Simulation summary

[r²SCAN on HSE06 geometries] 4H-SiC, native silicon interstitial, 4H polytype, charge +1, spin 1/2, about C1 symmetry, nucleus: Si with 3 C at 1.84 to 1.86 Å and 6 Si at 2.31 to 2.36 Å, part of the defect, 2.36 Å from the atom with the most spin (remark: this charge is never the stable one; probably depends on the cell's size; sensitive to the k-mesh; the isotropic part lacks core polarization): isotropic hyperfine constant a(²⁹Si) = -18.5 MHz, ²⁹Si anisotropic HFCC A_aniso (A∥ = A_iso + 2A_aniso) = -2.95 MHz
[PBEsol on HSE06 geometries] diamond cubic Si, complex formed by a substitutional platinum atom and a substitutional sulfur atom, charge -1, spin 1/2, about Cs symmetry, nucleus: Si with 4 Si at 2.36 to 2.37 Å, 3.83 Å from the atom with the most spin, mean of 2 alike (remark: this charge is never the stable one; the isotropic part lacks core polarization): isotropic hyperfine constant a(²⁹Si) = -34.2 MHz, ²⁹Si anisotropic HFCC A_aniso (A∥ = A_iso + 2A_aniso) = -3.00 MHz